Simulation summary

## calcium palladium silicide Ca2Pd3Si5 [Ibam]
DFT (r2SCAN) results
atomic volume: 17.2 Å^3/atom

## NaReO2F2 [Cmcm]
DFT (r2SCAN) results
atomic volume: 13.3 Å^3/atom

## HoPdZn [P-62m]
DFT (r2SCAN) results
atomic volume: 19.1 Å^3/atom

## potassium fluorochromate [P1]
DFT (r2SCAN) results
atomic volume: 16.0 Å^3/atom

## Ag-Zn-Ga compound AgZn3Ga4 [C2/m]
DFT (r2SCAN) results
atomic volume: 16.7 Å^3/atom

## Mn2RhIr6 [C2/m]
DFT (r2SCAN) results
atomic volume: 14.0 Å^3/atom

## lanthanum iridium palladium germanide La2IrPd3Ge4 [P-4m2]
DFT (r2SCAN) results
atomic volume: 19.2 Å^3/atom

## barium iridium oxide BaIrO2 [Cmcm]
DFT (r2SCAN) results
atomic volume: 17.3 Å^3/atom

## BaCaGe [Pnma]
DFT (r2SCAN) results
atomic volume: 33.3 Å^3/atom

## RbTl3Pu2Se6 [C2/m]
r²SCAN+rVV10 results
atomic volume: 30.5 Å^3/atom

## Sc-Pd-Zn compound Sc11Pd4Zn9 [Cmmm]
DFT (r2SCAN) results
atomic volume: 18.2 Å^3/atom

## Rb2KPu3O12 [R-3m]
DFT (r2SCAN) results
atomic volume: 17.5 Å^3/atom

## GdCoGe [Pnma]
DFT (r2SCAN) results
atomic volume: 18.3 Å^3/atom

## Ta-Au compound Ta4Au [Fmmm]
DFT (r2SCAN) results
atomic volume: 17.8 Å^3/atom

## rubidium magnesium cadmium antimonide RbMg2Cd2Sb3 [Pmmm]
r²SCAN+rVV10 results
atomic volume: 30.7 Å^3/atom

## NiIrCuSn [F-43m]
DFT (r2SCAN) results
atomic volume: 14.1 Å^3/atom

## RbPb2NpCl8 [Pmmm]
r²SCAN+rVV10 results
atomic volume: 28.7 Å^3/atom

## C7H8IN [P2_12_12_1]
r²SCAN+rVV10 results
atomic volume: 10.7 Å^3/atom

## thallium lead chloride Tl4PbCl6 [R-3c]
r²SCAN+rVV10 results
atomic volume: 30.5 Å^3/atom

## potassium molybdenum sulfide KMo2S4 [P2]
DFT (r2SCAN) results
atomic volume: 21.7 Å^3/atom

## Pt-In compound PtIn5 [P2_1/m]
DFT (r2SCAN) results
atomic volume: 23.5 Å^3/atom

## InGaCr2O6 [R3]
r²SCAN+U results
atomic volume: 10.4 Å^3/atom

## Ca-Au-Al compound CaAu2Al [R-3m]
DFT (r2SCAN) results
atomic volume: 21.7 Å^3/atom

## NiScInTe3 [Cmcm]
r²SCAN+rVV10 results
atomic volume: 25.8 Å^3/atom